Computed values

1. Co2Pt2NiAl in C2/m, (010) surface, 7.4 Å film: DFT (PBEsol) theoretical band-gap energy 0.00 eV
2. (11-20)-oriented KClF2 surface in R-3m, film 8.6 angstroms in thickness: DFT-LDA theoretical band-gap energy 3.17 eV
3. CaRu2Ga5 in C2/m: HSE06 hybrid DFT theoretical band-gap energy 0.00 eV
4. (100)-oriented MgHf2Ni2 surface in P4/mbm, film 3.6 angstroms in thickness: HSE06 hybrid DFT theoretical band-gap energy 0.00 eV
5. Y2Pd2Pt4Si in C2/m: r2SCAN meta-GGA theoretical band-gap energy 0.00 eV
6. Hf2N in Pnnm, (010) surface, 5.4 Å film: HSE06 hybrid DFT theoretical band-gap energy 0.00 eV
7. (100)-oriented SrPdZnSn2 surface in P4/nmm, film 4.5 angstroms in thickness: OFR2 theoretical band-gap energy 0.00 eV
8. Sc10BC in C2/m: SOGGA theoretical band-gap energy 0.00 eV
9. (010)-oriented TiHf2NbO8 surface in Cmmm, film 10.2 angstroms in thickness: r2SCAN meta-GGA theoretical band-gap energy 0.00 eV
10. BaZn2Sb2 in Pnma: DFT (PBEsol) theoretical band-gap energy 0.00 eV
11. (010)-oriented IrN2 surface in P21/c, film 4.9 angstroms in thickness: DFT (PBEsol) theoretical band-gap energy 0.00 eV
12. InGaSe2 in C2/m: SCAN+rVV10 theoretical band-gap energy 0.98 eV
13. Ti3Au3Zn3AlGa2 in P-1: HSE06 hybrid DFT theoretical band-gap energy 0.00 eV
14. (10-10)-oriented Mg3RhPt2In3 surface in P-62m, film 6.7 angstroms in thickness: DFT (PBEsol) theoretical band-gap energy 0.00 eV
15. LaAlO3 in P21/m: HSE06 hybrid DFT theoretical band-gap energy 5.91 eV [experiment: LaAlO3 (amorphous): band gap = 5.6 eV]
16. ZrMnGe, (001) film, about 14 Å thick (on the ordered crystal's own axes), with Hf for the outermost Zr: HSEsol theoretical band-gap energy 0.00 eV
17. Co2Pd3Ni in P3m1: DFT (PBEsol) theoretical band-gap energy 0.00 eV
18. LaYO3 in Pmn21: HSE06 hybrid DFT theoretical band-gap energy 3.94 eV
19. MgPbP2 in I-42d: evGW0@r2SCAN theoretical band-gap energy 1.18 eV
20. Pd2SnPbF12 in R-3m: HSE06 hybrid DFT theoretical band-gap energy 2.92 eV
21. RhPoBr in C2/m, two-dimensional structure, 3 ML: HSE06+D3 theoretical band-gap energy 1.56 eV
22. (100)-oriented SrLa5Au6 surface in Cmmm, film 7.9 angstroms in thickness: HSE06 hybrid DFT theoretical band-gap energy 0.00 eV
23. Zr2VCu3 in R-3m: AM05 theoretical band-gap energy 0.00 eV
24. (11-20)-oriented Cd4HgSTe4 surface in R3m, film 6.8 angstroms in thickness: HSE06 hybrid DFT theoretical band-gap energy 2.04 eV